Calculated properties

Ge substituting for Sn (site 3 of 3) in Ca2AgZn3Sn4 in C222 (1 in 12) was studied in HSE, where its electronic density of states near the Fermi level (within about 0.4 eV) equals 0.200 states/eV per atom.
Within HSE, the (100) surface of HfNbPd in P4/nmm (6.8 Å film) is found to have an E_vac − EF of 3.43 eV.
a (110)-oriented Heusler InPd2Gd surface (thickness t = 9.5 Å) was studied in GGA-PBEsol, where its total magnetic moment per atom equals 1.78 μ_B/atom.
Within HSEsol, the (100) surface of K2CuVS4 in Fddd (4.0 Å film) is found to have a calculated band gap of 1.20 eV.
Within MS1, Hf substituting for Ni in L12 Ni3Fe in Pm-3m (1 in 24) is found to have an electronic density of states near the Fermi level (within about 0.4 eV) of 0.648 states/eV per atom, a spin polarisation near the Fermi level of -58.55 % and a max. atomic spin moment ms of 3.083 Bohr magnetons.
Ge2SnF8 in C2/m was studied in vdW-DF3-opt1, where its calculated band gap equals 3.19 eV.
The (100) surface of YbFe4Ge2 in P42/mnm (7.1 Å film) was studied in PBEsol+SOC, where its E_vac − EF equals 4.50 eV.
The (010) surface of In4AlN5 in Cm (6.9 Å film) was studied in r²SCAN, where its ionisation energy equals 5.34 eV.
The point defect Li_Mg in Pb2Mg2K3Cs in Pm (1/8 substitution) was studied in GGA-PBEsol, where its ΔE_sub equals 0.23 eV.
a (110)-oriented NiPt3 surface in Pmmm (thickness t = 6.6 Å) was studied in HSE (remark: doubtful: it includes the strain energy of another functional's geometry), where its specific surface energy equals 1.47 J m-2.
Within HSE, Sr4O3F2 in C2/m is found to have a calculated minimum vertical band gap of 4.716 eV.
Within GGA-PBEsol, Sn substituting for Ga (14-fold site) in Rh2NiGa3 in P4/mmm (1 in 12) is found to have an electronic density of states near the Fermi level (within about 0.4 eV) of 0.461 states/eV per atom.
Within r²SCAN, a neutral Ni vacancy in Sc5RuNi2 in I4/mcm (32-atom cell, from the pure elements) is found to have an E_form of 1.17 eV.
Within PET-OMat-S+D3(BJ) (machine-learned potential), ScSbSe2S in Pm is found to have a volume of 24.6 Å³/atom.
a (001)-oriented PtIrGe2 surface in P21/m (thickness t = 18.6 Å) was studied in BEEF-vdW (remark: doubtful: it includes the strain energy of another functional's geometry), where its specific surface energy equals 1.41 J m-2.
a (11-20)-oriented Al3NbTi2 surface in P-3m1 (thickness t = 4.5 Å) was studied in BEEF-vdW, where its electronic density of states near the Fermi level (within about 0.2 eV) equals 1.083 states/eV per atom.
C substituting for N (next to 3 In, 2 Sc and 1 Y) in Y2ScInN4 in Pmm2 (1 in 16) was studied in HSE (remark: doubtful: it includes the strain energy of another functional's geometry), where its ΔE_sub equals 3.75 eV.
CoIr in Pnma was studied in HISS, where its calculated band gap equals 0.00 eV.
Within r²SCAN, NiZnMg2O4 in Pm is found to have a max. atomic spin moment ms of 1.649 Bohr magnetons.
AuPd2Pt in C2/m was studied in vdW-DF2, where its electronic density of states near the Fermi level (within about 0.2 eV) equals 1.430 states/eV per atom and its average Fermi velocity equals 2.892 10⁵ m/s.
The (100) surface of HgGeSe in Pmn21 (9.7 Å film) was studied in GGA-PBEsol, where its mean distance to the closest neighbouring atom equals 2.613 Å, its slab thickness between the outermost nuclei equals 7.791 Å and its shortest nearest-neighbor distance equals 2.444 Å.
a (100)-oriented GaPtZr4 surface in I422 (thickness t = 13.3 Å) was studied in mBEEF, where its E_vac − EF equals 3.21 eV.
The neutral point defect W_i in WHfC in P31m (27-atom supercell, elemental reference states) was studied in r2SCAN+SOC (remark: doubtful: it includes the strain energy of another functional's geometry), where its E_form equals 7.07 eV.
Within r²SCAN, a (010)-oriented CuAu4Pd3 surface in C2/m (thickness t = 8.0 Å) is found to have a mean distance to the closest neighbouring atom of 2.732 Å, a slab thickness between the outermost nuclei of 6.114 Å and a shortest nearest-neighbor distance of 2.660 Å.